Simulation summary

Task: estimate the optB88-vdW//rev-vdW-DF2 result for the reaction SiH3CH3* → SiH2CH3* + H* on Si-terminated IrSi(011) (axes b < a < c) precovered with 7.6 Si per nm² (1.57 nm² cell) (remark: the same calculation in rev-vdW-DF2 missed its lab check on clean surfaces' barriers; the clean surface's value is doubtful).
Answer: E<sub>TS</sub>(covered) − E<sub>TS</sub>(clean), both relative to the gas phase 0.21 eV

Q: What does rev-vdW-DF2 give for the reaction HCOOH* → HCO* + OH* on Ir(111) precovered with 7.8 Cl per nm² (1.03 nm² cell) (remark: this method missed its lab check on clean surfaces' barriers; the layer rearranges into a higher form than its reference, and a lower one may exist; the search may have missed a lower arrangement of the layer; it binds differently on the clean surface)?
A: The E<sub>TS</sub>(covered) − E<sub>TS</sub>(clean), both relative to the gas phase is 1.12 eV.

Q: What does RPBE//rev-vdW-DF2 give for the reaction Ru(CH2CHCH2)2(cod)* + O* → Ru(CH2CHCH2)(cod)* + CH2CHCH2O* on Ru(0001) precovered with 7.5 O per nm² (1.59 nm² cell, cod: 1,5-cyclooctadiene) (remark: the barrier may be too high, as the path starts above the reactants' lowest state; only an estimate, as no saddle converged; the clean surface's cell may differ in width; the clean surface's value is doubtful)?
A: The E<sub>TS</sub>(covered) − E<sub>TS</sub>(clean), both relative to the gas phase is 0.95 eV.

Q: What does r2SCAN+rVV10//rev-vdW-DF2 give for the SiH<sub>2</sub>N(CH<sub>3</sub>)<sub>2</sub>–H bond-breaking step SiH<sub>3</sub>N(CH<sub>3</sub>)<sub>2</sub>* → SiH<sub>2</sub>N(CH<sub>3</sub>)<sub>2</sub>* + H* on Si-terminated t-MoSi<sub>2</sub>(112) with 1.8 C<sub>6</sub>H<sub>6</sub> nm⁻² preadsorbed (1.65 nm² of surface per periodic cell) (remark: the same calculation in rev-vdW-DF2 missed its lab check on clean surfaces' barriers; the barrier may be too high, as the path starts above the reactants' lowest state; the clean surface's cell may differ in width)?
A: The E<sub>TS</sub>(covered) − E<sub>TS</sub>(clean), both relative to the gas phase is 0.80 eV.

Q: What does rev-vdW-DF2 give for chd* → cyclo[CH<sub>2</sub>CHCHCHCHCH]* + H* on the (110) facet of Mo precovered with 1.7 C<sub>6</sub>H<sub>6</sub> per square nanometre (1.75 nm² cell, chd: 1,3-cyclohexadiene) (remark: this method missed its lab check on clean surfaces' barriers; the clean surface's cell may differ in width)?
A: The E<sub>TS</sub>(covered) − E<sub>TS</sub>(clean), both relative to the gas phase is 0.17 eV.

Q: What does r2SCAN+rVV10//rev-vdW-DF2 give for the dissociation of adsorbed CH<sub>3</sub>CH(CH<sub>3</sub>)OH into adsorbed CH<sub>3</sub>CH(CH<sub>3</sub>)O and H on CH<sub>2</sub>CHCH<sub>2</sub>-precovered Rh(111) (3.0 CH<sub>2</sub>CHCH<sub>2</sub> per nm²) (1.01 nm² of surface per periodic cell) (remark: the same calculation in rev-vdW-DF2 missed its lab check on clean surfaces' barriers; the slab's lower magnetic state isn't used; it binds differently on the clean surface)?
A: The E<sub>TS</sub>(covered) − E<sub>TS</sub>(clean), both relative to the gas phase is 0.05 eV.

Q: What does RPBE//rev-vdW-DF2 give for the reaction Ti(C6H6)2* → Ti(cyclo[CCHCHCHCHCH])(C6H6)* + H* on Si-terminated C54-TiSi2(111) precovered with 8.8 Cl per nm² (1.82 nm² cell) (remark: the layer has a lower arrangement that the search missed; the barrier may be far too high, as the path may not begin at the reactant's lowest pose; the surface itself rearranges; the layer rearranges into a higher form than its reference, and a lower one may exist; may include a further rebuilding of the surface; only an estimate, as no saddle converged; it binds differently on the clean surface)?
A: The E<sub>TS</sub>(covered) − E<sub>TS</sub>(clean), both relative to the gas phase is 0.72 eV.

Q: What does optB88-vdW//rev-vdW-DF2 give for the reaction Ni(EtCp)2* → Ni(cyclo[C(CHCH3)CHCHCHCH])(EtCp)* + H* on Al/Ni-terminated NiAl(110) precovered with 21.9 Ni per nm² (1.64 nm² of surface per periodic cell) (remark: the same calculation in rev-vdW-DF2 missed its lab check on clean surfaces' barriers; the program warned about an electronic state; it binds differently on the clean surface)?
A: The E<sub>TS</sub>(covered) − E<sub>TS</sub>(clean), both relative to the gas phase is -1.52 eV.

Task: estimate the rev-vdW-DF2 result for the TaBr<sub>4</sub>–Br bond-breaking step TaBr<sub>5</sub>* → TaBr<sub>4</sub>* + Br* on Al-terminated Al<sub>3</sub>Ta(110) with 5.0 C<sub>2</sub>H<sub>5</sub> nm⁻² preadsorbed (1.4 nm² of surface per periodic cell) (remark: this method missed its lab check on clean surfaces' barriers; the layer rearranges into a higher form than its reference, and a lower one may exist; it binds differently on the clean surface).
Answer: E<sub>TS</sub>(covered) − E<sub>TS</sub>(clean), both relative to the gas phase 2.39 eV

Task: estimate the RPBE//rev-vdW-DF2 result for the Si<sub>2</sub>Cl<sub>6</sub>* → SiCl<sub>2</sub>SiCl<sub>3</sub>* + Cl* step on NbSi<sub>2</sub>(10-12) with Si termination and 7.8 Cl per nm² preadsorbed (1.53 nm² of surface per periodic cell) (remark: the surface itself rearranges; counts from the reactant's rearranged layer; only an estimate, as no saddle converged; it binds differently on the clean surface).
Answer: E<sub>TS</sub>(covered) − E<sub>TS</sub>(clean), both relative to the gas phase 2.83 eV

Q: What does optB88-vdW//rev-vdW-DF2 give for the reaction Cu(hfac)2* + H* → Cu(hfac)* + Hhfac* on Al-terminated θ-CuAl2(001) precovered with 10.9 H per nm² (1.83 nm² cell, Hhfac: hexafluoroacetylacetone (enol), hfac: hexafluoroacetylacetonate) (remark: the same calculation in rev-vdW-DF2 missed its lab check on clean surfaces' barriers; the surface itself rearranges; the layer rearranges into a higher form than its reference, and a lower one may exist; only an estimate, as no saddle converged; the clean surface's cell may differ in width; it binds differently on the clean surface)?
A: The E<sub>TS</sub>(covered) − E<sub>TS</sub>(clean), both relative to the gas phase is 1.17 eV.

Q: What does rev-vdW-DF2 give for the splitting of surface-bound SiH<sub>4</sub> into adsorbed SiH<sub>3</sub> and one hydrogen adatom on the silicon-terminated (110) face of Mo<sub>3</sub>Si precovered with 6.7 iodine atoms per square nanometer (1.35 nm² of surface per periodic cell) (remark: this method missed its lab check on clean surfaces' barriers; the layer rearranges into a higher form than its reference, and a lower one may exist; it binds differently on the clean surface)?
A: The E<sub>TS</sub>(covered) − E<sub>TS</sub>(clean), both relative to the gas phase is 1.86 eV.

Task: estimate the RPBE//rev-vdW-DF2 result for dissociation of one CH<sub>3</sub>CH(CH<sub>2</sub>)CH<sub>3</sub> ligand from adsorbed Al(CH<sub>3</sub>CH(CH<sub>2</sub>)CH<sub>3</sub>)3, giving Al(CH<sub>3</sub>CH(CH<sub>2</sub>)CH<sub>3</sub>)2* and CH<sub>3</sub>CH(CH<sub>2</sub>)CH<sub>3</sub>*, on Al/Sc-terminated Al<sub>3</sub>Sc(111) at an I precoverage of 5.4 nm⁻² (2.03 nm² of surface per periodic cell) (remark: the saddle has no imaginary mode on a rigid slab; it binds differently on the clean surface).
Answer: E<sub>TS</sub>(covered) − E<sub>TS</sub>(clean), both relative to the gas phase 1.63 eV

Task: estimate the optB88-vdW//rev-vdW-DF2 result for the reaction AlH(CH3)2* → AlH(CH3)* + CH3* on Al-terminated RuAl(100) precovered with 2.5 Me-amd per nm² (1.61 nm² cell, Me-amd: N,N'-dimethylacetamidinate) (remark: the same calculation in rev-vdW-DF2 missed its lab check on clean surfaces' barriers; the clean surface's cell may differ in width).
Answer: E<sub>TS</sub>(covered) − E<sub>TS</sub>(clean), both relative to the gas phase 0.48 eV

Q: What does r2SCAN+rVV10//rev-vdW-DF2 give for the reaction SiH2Cl2* → SiH2Cl* + Cl* on Si-terminated PtSi(011) (axes b < a < c) precovered with 15.8 Si per nm² (1.58 nm² cell) (remark: the same calculation in rev-vdW-DF2 missed its lab check on clean surfaces' barriers; the search may have missed a lower arrangement of the layer; it binds differently on the clean surface)?
A: The E<sub>TS</sub>(covered) − E<sub>TS</sub>(clean), both relative to the gas phase is 0.16 eV.

Q: What does RPBE//rev-vdW-DF2 give for the decomposition of adsorbed HCN to adsorbed CH and adsorbed N on silicon-terminated tetragonal WSi<sub>2</sub>(112) with 12.1 preadsorbed nitrogen atoms per square nanometer (1.24 nm² of surface per periodic cell) (remark: the layer has a lower arrangement that the search missed; the barrier may be too high, as the path starts above the reactants' lowest state; the saddle has no imaginary mode on a rigid slab; the surface itself rearranges; counts from the reactant's rearranged layer; the top may be too high, as its layer is in a higher form than the reactant's; may include a further rebuilding of the surface; a lower path, on which other bonds change too, may exist; the barrier may be too low, as DFT didn't follow the whole path)?
A: The E<sub>TS</sub>(covered) − E<sub>TS</sub>(clean), both relative to the gas phase is 0.61 eV.